Computed values

TaF₅(ads) on clean Rh(111), non-dissociative adsorption, θ = 1.01 nm⁻² by rev-vdW-DF2 → shortest Ta_ads–Rh_surf bond distance 2.73 angstrom